DFT results

Q: What does LDA give for perovskite-type CaTiO3 in which lanthanum replaces 1 of the calcium atoms and scandium replaces 1 of the titanium atoms in 8 formula units (single quasirandom supercell with P1 symmetry at zero stress, pseudocubic axes a, b, c from shortest to longest) (remark: the same calculation in PBEsol on the r2SCAN+rVV10 structure missed its lab check)?
A: The ion-clamped dielectric constant in the a direction is 6.02, the ε∞ along b is 6.07 and the ε∞ along c is 5.98.

Q: What does PBEsol give for SrZrO3 (perovskite, 8 f.u.) with 1 Y-for-Zr and 1 Nb-for-Zr substitutions (stress-free P-1 structure, most stable ordering found, pseudocubic frame with a ≤ b ≤ c) (remark: the same calculation in PBEsol on the r2SCAN+rVV10 structure missed its lab check)?
A: The ion-clamped dielectric constant in the a direction is 4.67, the ε∞ along b is 4.70 and the ε∞ along c is 4.70.

Q: What does PBEsol give for Sn-doped BaZrO3 perovskite (2 Sn replacing Zr per 8 f.u.) (one quasi-random cell, stress-free, space group Cmcm, pseudocubic axes a ≤ b ≤ c) (remark: the same calculation in PBEsol on the r2SCAN+rVV10 structure missed its lab check; its symmetry isn't settled)?
A: The ion-clamped dielectric constant in the a direction is 4.85, the ε∞ along b is 4.85 and the ε∞ along c is 4.83.

Task: estimate the LDA result for perovskite-type CaTiO3 with 2 Nd and 1 vacancy, both on the Ca sublattice, per 8 formula units (minimum-energy configuration among those tried, full stress relaxation, space group 25, pseudocubic axes a ≤ b ≤ c) (remark: the same calculation in PBEsol on the r2SCAN+rVV10 structure missed its lab check).
Answer: ion-clamped dielectric constant in the a direction 6.01, ε∞ along b 6.26 and ε∞ along c 5.90

Q: What does LDA give for perovskite BaTiO3 with 4 K for Ba and 4 Nb for Ti in 8 formula units (one quasi-random cell, stress-free, space group Cc, pseudocubic axes a ≤ b ≤ c) (remark: the same calculation in PBEsol on the r2SCAN+rVV10 structure missed its lab check)?
A: The ion-clamped dielectric constant in the a direction is 6.06, the ε∞ along b is 5.92 and the ε∞ along c is 5.92.

Q: What does PBEsol give for perovskite-phase BaZrO3 with 2 sodium substituted for barium and 1 oxygen vacancy for every 8 formula units (minimum-energy configuration among those tried, full stress relaxation, space group 25, pseudocubic axes a ≤ b ≤ c) (remark: the same calculation in PBEsol on the r2SCAN+rVV10 structure missed its lab check)?
A: The ion-clamped dielectric constant in the a direction is 4.70, the ε∞ along b is 4.75 and the ε∞ along c is 4.62.

Task: estimate the PBEsol result for rutile TiO2 with 1 Dy for Ti and 1 Ta for Ti in 16 formula units (lowest arrangement found, stress-free, space group Cm, the ideal rutile cell's axes a ≤ b) (remark: the same calculation in PBEsol on the r2SCAN+rVV10 structure missed its lab check; the rutile cell can't hold a distortion that may lower it).
Answer: ion-clamped dielectric constant in the a direction 6.89, ε∞ along b 6.89 and ε∞ along c 7.94

Q: What does LDA give for perovskite SrTiO3 with 4 Ba for Sr in 8 formula units (one quasi-random cell, (110) film at -2% biaxial strain, space group Ama2, pseudocubic axes a ≤ b) (remark: the same calculation in PBEsol on the r2SCAN+rVV10 structure missed its lab check; for one orientation of the dopants)?
A: The ion-clamped dielectric constant in the a direction is 6.29, the ε∞ along b is 6.29 and the ε∞ along c is 6.50.

Q: What does PBEsol give for perovskite-type BaTiO3 with 2 Nd and 1 vacancy, both on the Ba sublattice, per 8 formula units (stress-free P4mm structure, most stable ordering found, pseudocubic frame with a ≤ b ≤ c) (remark: the same calculation in PBEsol on the r2SCAN+rVV10 structure missed its lab check)?
A: The ion-clamped dielectric constant in the a direction is 6.39, the ε∞ along b is 6.39 and the ε∞ along c is 5.78.

Task: estimate the PBEsol on r²SCAN+rVV10 geometries result for perovskite-type SrZrO3 in which aluminum replaces 1 of the zirconium atoms and fluorine replaces 1 of the oxygen atoms in 8 formula units (zero-stress geometry in P1, lowest-energy atomic arrangement found, axes chosen so that apc ≤ bpc ≤ cpc) (remark: this method missed its lab check).
Answer: ion-clamped dielectric constant in the a direction 4.51, ε∞ along b 4.52 and ε∞ along c 4.46

Q: What does PBEsol on r²SCAN+rVV10 geometries give for perovskite-type BaZrO3 in which sodium replaces 1 of the barium atoms and fluorine replaces 1 of the oxygen atoms in 8 formula units (lowest-energy supercell configuration found, free of stress, orthorhombic Amm2, pseudocubic cell edges a ≤ b ≤ c) (remark: this method missed its lab check)?
A: The ion-clamped dielectric constant in the a direction is 4.81, the ε∞ along b is 4.81 and the ε∞ along c is 4.68.

Q: What does PBEsol give for an anatase-based superlattice with TiO2 and GeO2 layers parallel to the (100) plane (2 and 1 cation planes in turn, stress-free, space group Imma, the ideal anatase cell's axes) (remark: the same calculation in PBEsol on the r2SCAN+rVV10 structure missed its lab check)?
A: The ion-clamped dielectric constant in the a direction is 5.79, the ε∞ along b is 5.76 and the ε∞ along c is 5.54.

Task: estimate the LDA result for perovskite SrHfO3 with 2 K for Sr and 1 O vacancy per 8 formula units (most stable of the arrangements considered, mechanically free, symmetry Pm, pseudocubic a, b, c from shortest to longest) (remark: the same calculation in PBEsol on the r2SCAN+rVV10 structure missed its lab check).
Answer: ion-clamped dielectric constant in the a direction 4.33, ε∞ along b 4.30 and ε∞ along c 4.39

Task: estimate the PBEsol on r²SCAN+rVV10 geometries result for an anatase-based superlattice with TiO2 and SnO2 layers parallel to the (100) plane (2 and 2 cation planes in turn, stress-free, space group Pmna, the ideal anatase cell's axes) (remark: this method missed its lab check).
Answer: ion-clamped dielectric constant in the a direction 5.07, ε∞ along b 5.01 and ε∞ along c 5.07

Q: What does PBEsol on r²SCAN+rVV10 geometries give for Ruddlesden-Popper Sr4Ti3O10 with 2 Sn for Ti in 2 formula units (lowest arrangement found, stress-free, space group Cmce, the ideal Ruddlesden-Popper cell's axes a ≤ b) (remark: this method missed its lab check; the Ruddlesden-Popper cell can't hold tilts that may lower it; functionals give different space groups)?
A: The ion-clamped dielectric constant in the a direction is 5.13, the ε∞ along b is 5.13 and the ε∞ along c is 4.94.

Task: estimate the PBEsol on r²SCAN+rVV10 geometries result for rutile-type TiO2 with 3 P and 1 Li substituted on the Ti sublattice per 16-formula-unit cell (lowest in energy of the arrangements tried, relaxed to σij = 0, P1 space group, indexed on the ideal rutile cell with a ≤ b) (remark: this method missed its lab check; the rutile cell can't hold a distortion that may lower it).
Answer: ion-clamped dielectric constant in the a direction 5.39, ε∞ along b 5.43 and ε∞ along c 6.50